DFT results

DFT-r2SCAN gives an O atom (bonded to 3 Ga at 1.84 to 1.91 Å) in am-Ga2O3 (quenched, defect-free, sample ID 3) (remark: such values missed their lab check; a learned potential made the glass) a ¹⁷O NMR quadrupolar coupling parameter C_Q of 6.58 MHz and an EFG asymmetry parameter η of 0.21. HSE06 on r²SCAN geometries predicts that an O atom (bonded to 1 In and 3 Zn; 3.08 Å from the defect) at interstitial H (charge +1; as a hydroxyl; nearest metals Zn at 2.4 Å, Ga at 2.5 Å, In at 2.6 Å, In at 2.7 Å and In at 2.7 Å) in amorphous InGaZnO_x (In/Ga/Zn molar ratio 2/1/1) (remark: such values missed their lab check; a learned potential made the glass) has a ¹⁷O NMR quadrupolar coupling parameter C_Q of -3.02 MHz. HSE06 on r²SCAN geometries predicts that an O atom (bonded to 1 In and 3 Ga at 1.87 to 2.31 Å) in amorphous InGaZnO4 with a low mass density of 5.53 g cm⁻³ (quenched, defect-free, sample ID 7) (remark: such values missed their lab check; a learned potential made the glass) has a ¹⁷O NMR quadrupolar coupling parameter C_Q of 4.02 MHz. DFT-r2SCAN predicts that an O atom (bonded to 1 Ga and 2 Zn; 3.47 Å from the defect) at an O vacancy (charge 0; the missing O was bonded to 2 Ga and 2 Zn; nearest metals Ga at 1.4 Å, Ga at 1.6 Å, Zn at 2.3 Å, Zn at 2.8 Å and Zn at 2.9 Å) in amorphous Ga-Zn oxide (Ga:Zn = 1:1) (remark: such values missed their lab check; a learned potential made the glass) has a ¹⁷O NMR quadrupolar coupling parameter C_Q of -4.56 MHz and an EFG asymmetry parameter η of 0.63. HSE06 on r²SCAN geometries gives an O atom (bonded to 3 In and 1 Ga at 1.82 to 2.41 Å) in amorphous In-Ga oxide (In:Ga = 3:1) (defect-free, quenched sample 3) (remark: such values missed their lab check; a learned potential made the glass) a ¹⁷O NMR quadrupolar coupling parameter C_Q of -2.93 MHz. HSE06 on r²SCAN geometries predicts that an O atom (bonded to 3 In at 2.09 to 2.15 Å) (the higher in coupling of 2 such) in amorphous InGaZnO_x (In/Ga/Zn molar ratio 4/2/3) (quenched, defect-free, sample ID 3) (remark: such values missed their lab check; a learned potential made the glass) has a ¹⁷O NMR quadrupolar coupling parameter C_Q of 5.81 MHz. HSE06 on r²SCAN geometries gives an O atom (bonded to 2 In and 2 Zn; 3.46 Å from the defect) at interstitial H (charge +1; as a hydroxyl; nearest metals In at 2.6 Å, In at 2.7 Å, In at 2.7 Å, In at 2.8 Å and In at 3.0 Å) in amorphous indium zinc oxide with an atomic In:Zn ratio of 5:1 (remark: such values missed their lab check; a learned potential made the glass) a ¹⁷O NMR quadrupolar coupling parameter C_Q of -2.71 MHz. r²SCAN with semicore states predicts that an O atom (bonded to 2 In and 2 Zn at 1.95 to 2.35 Å) in amorphous InGaZnO_x (In/Ga/Zn molar ratio 2/1/3) (quenched, defect-free, sample ID 2) (remark: such values missed their lab check; a learned potential made the glass) has a ¹⁷O NMR quadrupolar coupling parameter C_Q of 2.57 MHz. LAK on r²SCAN geometries gives an O atom (bonded to 1 Ga and 3 Zn; 3.85 Å from the defect) at interstitial H (charge +1; as a hydroxyl; nearest metals Zn at 2.5 Å, Zn at 2.5 Å, Zn at 2.6 Å, Zn at 2.7 Å and Ga at 3.2 Å) in amorphous InGaZnO_x (In/Ga/Zn molar ratio 1/1/4) (remark: such values missed their lab check; a learned potential made the glass) a ¹⁷O NMR quadrupolar coupling parameter C_Q of 2.36 MHz. HSE06 on r²SCAN geometries predicts that an O atom (bonded to 1 In and 2 Zn; 1.86 Å from the defect) at interstitial H (charge -1; as a hydroxyl; nearest metals Zn at 2.4 Å, Zn at 2.4 Å, Zn at 2.6 Å, In at 2.6 Å and In at 2.7 Å) in amorphous In-Ga-Zn oxide (In:Ga:Zn = 3:1:2) (remark: such values missed their lab check; a learned potential made the glass; it may ionize in a larger cell; metals trap two of the electrons, and in HSE06 such forms are almost never as stable as charge +1) has a ¹⁷O NMR quadrupolar coupling parameter C_Q of 4.50 MHz. HSE06 on r²SCAN geometries predicts that an O atom (bonded to 3 Ga at 1.86 to 1.93 Å) (the 2nd highest in coupling of 3 such) in amorphous gallium zinc oxide with an atomic Ga:Zn ratio of 5:1 (quenched, defect-free, sample ID 1) (remark: such values missed their lab check; a learned potential made the glass) has a ¹⁷O NMR quadrupolar coupling parameter C_Q of 6.37 MHz. DFT-r2SCAN predicts that an O atom (bonded to 1 In and 2 Ga; 3.09 Å from the defect) at an O vacancy (charge 0; the missing O was bonded to 2 Ga and 1 Zn; nearest metals Ga at 1.5 Å, Ga at 1.6 Å, Zn at 2.1 Å, Zn at 3.4 Å and Ga at 3.5 Å) in amorphous InGaZnO_x (In/Ga/Zn molar ratio 1/2/1) (remark: such values missed their lab check; a learned potential made the glass) has a ¹⁷O NMR quadrupolar coupling parameter C_Q of 5.30 MHz and an EFG asymmetry parameter η of 0.51.